First-principles data

Formula & Symmetry & System & Theory & Remark & Result \\
\hline
CaHAsO4·H2O & Pbcn & self-localized electron & r2SCAN+rVV10 & - & polaron self-trapping energy 1.30 eV; level position below the CBM 4.06 eV; distortion energy E_dist 2.76 eV; hopping energy barrier E_hop 1.30 eV \\
K3NdV2O8 & P2_1/m & (001) face, O (out of KVO2) termination above KVO (out of KVO2) and 2 O, from the bulk band edges & r²SCAN & 4f levels left out & electron affinity (EA) 3.22 eV \\
barium tellurate & P2_1/c & - & r²SCAN & - & hull distance 0.0 meV/atom; cohesion energy 4.56 eV per atom; D_calc 5.37 g/cc; SOC-corrected formation energy -1.938 eV per atom \\
Y6PtS5 & C2/m & (010) face, Y2S2 termination above Y2PtS & r²SCAN & - & Δz of surface S (positive away from the slab center) 0.04 Å; Δz of surface Y (positive away from the slab center) -0.12 Å \\
Ca2Rh2Ga3Sn & Cm & (001) surface, ending in Ga over Rh and, on the other side, ending in Sn over CaRh & r²SCAN & - & avg. surface energy γs 1.08 J m-2; average tensile surface stress (τ11 + τ22)/2 0.9 N/m \\
15R-SiC & R3m & (11-20) surface, ending in SiC over SiC & r²SCAN & - & Δz of surface C (positive away from the slab center) -0.02 Å; Δz of surface Si (positive away from the slab center) -0.23 Å \\
Zr3C2N & P-3m1 & (10-12) surface, ending in Zr3C2N over Zr3C2N & r²SCAN & - & direction-averaged surface stress (tensile positive) 2.5 N/m \\
AgPSe3F6 & C2/m & - & HSE & - & calculated monolayer band gap 2.72 eV \\
Ba2Mg3F10 & C2/m & lithium atom occupying a magnesium lattice site, 4i site at (0.32, 0, 0.98), under the growth conditions most favorable for the defect & r2SCAN with HSE06 band edges & further charges may be stable & formation energy with the Fermi level at midgap -1.56 eV \\
Al5As3S3 & Pmm2 & sulfur vacancy, Wyckoff position 2h (0.5, 0.34, 0.27) & HSE & - & (+2/0) charge transition level above the VBM 0.83 eV; (+2/0) charge transition level below the CBM 1.47 eV; (0/-1) charge transition level above the VBM 1.73 eV; (0/-1) charge transition level below the CBM 0.57 eV; (-1/-2) charge transition level above the VBM 2.09 eV; (-1/-2) charge transition level below the CBM 0.21 eV \\
AgAsS & Pnma & - & r²SCAN & - & hull distance 17 meV/atom; cohesion energy 3.02 eV per atom; D_calc 5.08 g/cc \\
SrCuSF & P4/nmm & sulfur vacancy & HSE & - & (-1/-2) charge transition level above the VBM 2.84 eV; (-1/-2) charge transition level below the CBM 0.03 eV \\
BaCu2SnSeS3 & P1 & (1-10) face, Cu termination above SeS, from the bulk band edges & HSE & - & electron affinity (EA) 3.80 eV \\
BaSrZn2O2Se2 & P3m1 & (10-10) face, half a plane of Zn2O2 termination above BaSe and, on the other side, half a plane of Zn2O2 termination above SrSe & r²SCAN & - & avg. surface energy γs 0.47 J m-2; average tensile surface stress (τ11 + τ22)/2 0.3 N/m \\
InGaO3 & R-3 & (0001) face, Ga termination above 3 O & r²SCAN & - & Δz of surface Ga (positive away from the slab center) -0.78 Å \\
SrCrO4 & P21/c & (010) surface, ending in half a plane of O over O, SrCrO, O, O, SrCrO, O, 2 O and O, from the bulk band edges & r²SCAN & - & IP 7.58 eV \\
K4Na2Si6O15 & C2/c & oxygen vacancy, at (0.14, 0.11, 0.62), Wyckoff 8f, defect E_form minimized over allowed chemical potentials & r2SCAN with HSE06 band edges & further charges may be stable & formation energy with the Fermi level at midgap 0.56 eV \\
Cs2PdSb2 & Cmcm & (110) face, Cs termination above Sb and Cs, from the bulk band edges & HSE & - & electron affinity (EA) 1.54 eV \\
MgNi4O5(O2)2 & P2/c & (010) face, 2 O termination above 2 O and Mg, from the bulk band edges & r²SCAN & - & electron affinity (EA) 5.12 eV \\
CsOH·3H2O & P2_1/c & calcium atom occupying a cesium lattice site, at the chemical potential limit most favorable to the defect & r2SCAN+rVV10 with HSE06 band edges & - & formation energy with the Fermi level at midgap 1.35 eV \\
Co2AlSi2 & P-3m1 & Al and Si on each other's sites, charge: 0 & r²SCAN & - & site-exchange energy for two neighboring atoms -0.04 eV \\
beta-Si3N4 & P63/m & B on Si's site next to P on Si's site & HSE & some electrons of B_Si–P_Si(-4) may be the host's own; B_Si–P_Si(-4) may not be converged; some electrons of P_Si(-3) may be the host's own & association energy ((B(Si)-P(Si))^{-4} from B(Si)^{-1} + P(Si)^{-3}, positive if bound) -1.34 eV \\
Cu2CdSiTe2S2 & Fmm2 & aluminum atom occupying a silicon lattice site & r2SCAN with HSE06 band edges & - & (0/-1) charge transition level above the VBM 0.05 eV; (0/-1) charge transition level below the CBM 1.12 eV \\
Li8TaNb7O24 & R3 & oxygen vacancy, 9b (0.02, 0.67, 0.22) & r2SCAN with HSE06 band edges & further charges may be stable & unpaired electron number in the q = +2 state 0.00; unpaired electron number in the q = +1 state 1 \\